{"compound": "tetragonal Hf₄AgPd₃Cu₄", "space_group": "I4mm, no. 107", "method": "DFT (PBEsol)", "density [g/cm³]": 12.23, "mean distance to the nearest neighbour [Å]": 2.723, "lattice constant a [Å]": 4.749, "lattice constant c [Å]": 16.80, "mean distance from Pd to its 10 nearest neighbours [Å]": 2.776, "mean distance from Ag to its 10 nearest neighbours [Å]": 2.794}
{"compound": "Hf4AgAu3Cu16", "space_group": "P-43m", "method": "r2SCAN meta-GGA", "density [g/cm³]": 12.34, "mean distance to the nearest neighbour [Å]": 2.569, "lattice constant a [Å]": 6.890, "mean distance from Au to its 16 nearest neighbours [Å]": 2.888, "mean distance from Ag to its 16 nearest neighbours [Å]": 2.888}
{"compound": "orthorhombic CoCu₇Pd", "space_group": "Imm2, no. 44", "method": "DFT (PBEsol)", "density [g/cm³]": 9.658, "mean distance to the nearest neighbour [Å]": 2.489, "lattice constant a [Å]": 3.606, "lattice constant b [Å]": 7.622, "lattice constant c [Å]": 7.634, "mean distance from Pd to its 12 nearest neighbours [Å]": 2.577}
{"compound": "cubic Sc₄PN₃", "space_group": "Pm-3m, no. 221", "method": "r2SCAN meta-GGA", "density [g/cm³]": 3.915, "mean distance to the nearest neighbour [Å]": 2.376, "lattice constant a [Å]": 4.751, "mean distance from N to its 6 nearest neighbours [Å]": 2.376, "mean distance from P to its 6 nearest neighbours [Å]": 2.376}
{"compound": "orthorhombic Nb₆Ta₄MoTi", "space_group": "Imm2, no. 44", "method": "r2SCAN meta-GGA", "density [g/cm³]": 11.12, "mean distance to the nearest neighbour [Å]": 2.810, "lattice constant a [Å]": 4.629, "lattice constant b [Å]": 6.583, "lattice constant c [Å]": 13.96, "mean distance from Mo to its 8 nearest neighbours [Å]": 2.798}
{"compound": "tetragonal TaSiGe₂", "space_group": "P-4m2, no. 115", "method": "r2SCAN meta-GGA", "density [g/cm³]": 6.306, "mean distance to the nearest neighbour [Å]": 2.449, "mean distance from Si to its 4 nearest neighbours [Å]": 2.417, "mean distance from Ta to its 4 nearest neighbours [Å]": 2.543}
{"compound": "CsNa2TaSe2S2", "space_group": "Fmm2", "method": "DFT (PBEsol)", "density [g/cm³]": 4.077, "mean distance to the nearest neighbour [Å]": 2.584, "lattice constant a [Å]": 9.898, "lattice constant b [Å]": 10.86, "lattice constant c [Å]": 8.819, "mean distance from S to its nearest neighbour [Å]": 2.261}
{"compound": "monoclinic Sr₃Au₂Pb₄", "space_group": "C2/m, no. 12", "method": "DFT (PBEsol)", "density [g/cm³]": 9.257, "mean distance to the nearest neighbour [Å]": 2.994, "lattice constant a [Å]": 11.66, "lattice constant b [Å]": 4.998, "lattice constant c [Å]": 9.536, "β of the conventional cell [°]": 106.4}
{"compound": "orthorhombic Ta₃Ti₂WRu₆", "space_group": "Imm2, no. 44", "method": "r2SCAN meta-GGA", "density [g/cm³]": 13.04, "mean distance to the nearest neighbour [Å]": 2.633, "lattice constant a [Å]": 4.289, "lattice constant b [Å]": 6.642, "lattice constant c [Å]": 12.77, "mean distance from Ta to its 8 nearest neighbours [Å]": 2.699}
{"compound": "LiUFe4P4", "space_group": "Cmmm", "method": "DFT (PBEsol)", "density [g/cm³]": 7.737, "mean distance to the nearest neighbour [Å]": 2.321, "lattice constant a [Å]": 5.310, "lattice constant b [Å]": 9.045, "lattice constant c [Å]": 5.294, "mean distance from U to its 16 nearest neighbours [Å]": 2.913}
{"compound": "monoclinic NbVAs₂Te₂", "space_group": "C2/c, no. 15", "method": "r2SCAN meta-GGA", "density [g/cm³]": 7.299, "mean distance to the nearest neighbour [Å]": 2.688, "lattice constant a [Å]": 6.505, "lattice constant b [Å]": 12.70, "lattice constant c [Å]": 6.508, "β of the conventional cell [°]": 111.7}
{"compound": "Li4MgZnCd2As4", "space_group": "I-42m", "method": "DFT (PBEsol)", "density [g/cm³]": 4.628, "mean distance to the nearest neighbour [Å]": 2.612, "lattice constant a [Å]": 6.137, "lattice constant c [Å]": 12.23, "mean distance from Mg to its 4 nearest neighbours [Å]": 2.656, "mean distance from Zn to its 4 nearest neighbours [Å]": 2.564}
{"compound": "monoclinic Sn₃Ge₃SeS₃Te₂", "space_group": "Cm, no. 8", "method": "DFT (PBEsol)", "density [g/cm³]": 5.721, "mean distance to the nearest neighbour [Å]": 2.677, "lattice constant a [Å]": 17.84, "lattice constant b [Å]": 4.063, "lattice constant c [Å]": 8.214, "β of the conventional cell [°]": 101.7}
{"compound": "rhombohedral BaPbMgN₆Ge₆O₆", "space_group": "R3, no. 146", "method": "HSE06 hybrid DFT", "density [g/cm³]": 4.816, "mean distance to the nearest neighbour [Å]": 1.837, "lattice constant a [Å]": 8.390, "lattice constant c [Å]": 16.71, "mean distance from Ba to its 6 nearest neighbours [Å]": 2.849, "mean distance from Pb to its 6 nearest neighbours [Å]": 2.735}
{"compound": "cubic Cm₃CdO₄", "space_group": "Pm-3m, no. 221", "method": "DFT (PBEsol)", "remark": "not the ground state", "density [g/cm³]": 12.84, "mean distance to the nearest neighbour [Å]": 2.457, "lattice constant a [Å]": 4.915, "mean distance from Cm to its 6 nearest neighbours [Å]": 2.457, "mean distance from Cd to its 6 nearest neighbours [Å]": 2.457}
{"compound": "Co8Fe4SiGe3", "space_group": "Pm-3m", "method": "r2SCAN meta-GGA", "density [g/cm³]": 8.489, "mean distance to the nearest neighbour [Å]": 2.459, "lattice constant a [Å]": 5.688, "mean distance from Si to its 8 nearest neighbours [Å]": 2.456, "mean distance from Ge to its 8 nearest neighbours [Å]": 2.461}
{"compound": "CaCdC4N4S4", "space_group": "C2", "method": "r2SCAN meta-GGA", "density [g/cm³]": 2.340, "mean distance to the nearest neighbour [Å]": 1.479, "lattice constant a [Å]": 13.99, "lattice constant b [Å]": 5.533, "lattice constant c [Å]": 7.137, "β of the conventional cell [°]": 98.83}
{"compound": "monoclinic Sr₂CaLaTe₄", "space_group": "P2/m, no. 10", "method": "r2SCAN meta-GGA", "density [g/cm³]": 5.088, "mean distance to the nearest neighbour [Å]": 3.251, "lattice constant a [Å]": 8.033, "lattice constant b [Å]": 4.618, "lattice constant c [Å]": 8.063, "β of the conventional cell [°]": 109.4}
{"compound": "monoclinic In₆NSb₂PAs₂", "space_group": "Cm, no. 8", "method": "r2SCAN meta-GGA", "density [g/cm³]": 5.685, "mean distance to the nearest neighbour [Å]": 2.508, "lattice constant a [Å]": 15.95, "lattice constant b [Å]": 4.242, "lattice constant c [Å]": 10.12, "β of the conventional cell [°]": 105.8}
{"compound": "Ge2PN3", "space_group": "P21", "method": "r2SCAN meta-GGA", "density [g/cm³]": 4.944, "mean distance to the nearest neighbour [Å]": 1.667, "lattice constant a [Å]": 4.577, "lattice constant b [Å]": 5.904, "lattice constant c [Å]": 5.426, "β of the conventional cell [°]": 90.47}
{"compound": "orthorhombic Li₂Ba₂BiSb", "space_group": "Imma, no. 74", "method": "HSE06 hybrid DFT", "density [g/cm³]": 5.409, "mean distance to the nearest neighbour [Å]": 3.118, "lattice constant a [Å]": 7.051, "lattice constant b [Å]": 7.050, "lattice constant c [Å]": 15.30, "mean distance from Bi to its 4 nearest neighbours [Å]": 2.992}
{"compound": "monoclinic ordered Ta₂.₅Nb₀.₅Te₄", "space_group": "Pm, no. 6", "method": "r2SCAN meta-GGA", "density [g/cm³]": 9.123, "mean distance to the nearest neighbour [Å]": 2.809, "lattice constant a [Å]": 10.79, "lattice constant b [Å]": 3.641, "lattice constant c [Å]": 10.79, "β of the conventional cell [°]": 119.9}
{"compound": "MgCdSTe", "space_group": "Pmc21", "method": "r2SCAN meta-GGA", "density [g/cm³]": 4.270, "mean distance to the nearest neighbour [Å]": 2.565, "lattice constant a [Å]": 4.375, "lattice constant b [Å]": 7.473, "lattice constant c [Å]": 7.051, "mean distance from Te to its 4 nearest neighbours [Å]": 2.798}
{"compound": "monoclinic Y₂Ni₈InSnAl₄", "space_group": "C2/m, no. 12", "method": "DFT (PBEsol)", "density [g/cm³]": 6.740, "mean distance to the nearest neighbour [Å]": 2.487, "lattice constant a [Å]": 17.14, "β of the conventional cell [°]": 97.73, "mean distance from Sn to its 8 nearest neighbours [Å]": 2.637, "mean distance from In to its 8 nearest neighbours [Å]": 2.656}
{"compound": "monoclinic Fe₃Pt₆MnNi₂", "space_group": "C2/m, no. 12", "method": "r2SCAN meta-GGA", "remark": "not the ground state", "density [g/cm³]": 15.06, "mean distance to the nearest neighbour [Å]": 2.639, "lattice constant a [Å]": 9.104, "lattice constant b [Å]": 5.543, "lattice constant c [Å]": 6.615, "β of the conventional cell [°]": 94.08}
{"compound": "monoclinic IrNiCuAg₄", "space_group": "Cm, no. 8", "method": "r2SCAN meta-GGA", "density [g/cm³]": 11.84, "mean distance to the nearest neighbour [Å]": 2.616, "lattice constant a [Å]": 9.416, "lattice constant b [Å]": 2.707, "lattice constant c [Å]": 8.223, "β of the conventional cell [°]": 93.67}
{"compound": "monoclinic ordered Ag₂Al₀.₅Ga₀.₅", "space_group": "Pm, no. 6", "method": "DFT (PBEsol)", "density [g/cm³]": 9.014, "mean distance to the nearest neighbour [Å]": 2.803, "mean distance from Al to its 12 nearest neighbours [Å]": 2.835, "mean distance from Ga to its 12 nearest neighbours [Å]": 2.844}
{"compound": "hexagonal Sc₃RuCoAl₃Ga", "space_group": "P-6, no. 174", "method": "r2SCAN meta-GGA", "density [g/cm³]": 4.942, "mean distance to the nearest neighbour [Å]": 2.597, "lattice constant a [Å]": 7.320, "lattice constant c [Å]": 3.226, "mean distance from Ga to its 4 nearest neighbours [Å]": 2.747, "mean distance from Al to its 4 nearest neighbours [Å]": 2.626}
{"compound": "orthorhombic HfVZrCrN₄", "space_group": "Pmm2, no. 25", "method": "r2SCAN meta-GGA", "density [g/cm³]": 8.408, "mean distance to the nearest neighbour [Å]": 2.151, "lattice constant a [Å]": 3.125, "lattice constant b [Å]": 4.431, "lattice constant c [Å]": 6.114, "mean distance from Hf to its 6 nearest neighbours [Å]": 2.205}
{"compound": "orthorhombic Sc₃TiNi₂Pd₂", "space_group": "F222, no. 22", "method": "DFT (PBEsol)", "density [g/cm³]": 6.675, "mean distance to the nearest neighbour [Å]": 2.690, "mean distance from Pd to its 14 nearest neighbours [Å]": 2.919, "mean distance from Ni to its 14 nearest neighbours [Å]": 2.944}
{"compound": "monoclinic Cd₃PbSnSe₂Te₃", "space_group": "C2, no. 5", "method": "r2SCAN meta-GGA", "density [g/cm³]": 7.097, "mean distance to the nearest neighbour [Å]": 2.943, "lattice constant a [Å]": 7.452, "lattice constant b [Å]": 21.55, "lattice constant c [Å]": 7.441, "β of the conventional cell [°]": 109.5}
{"compound": "orthorhombic ordered Hf₀.₇₅Ti₀.₂₅O₂", "space_group": "Immm, no. 71", "method": "HSE06 hybrid DFT", "density [g/cm³]": 8.203, "mean distance to the nearest neighbour [Å]": 2.011, "lattice constant a [Å]": 6.314, "lattice constant b [Å]": 6.750, "lattice constant c [Å]": 6.757, "mean distance from Ti to its 6 nearest neighbours [Å]": 1.982}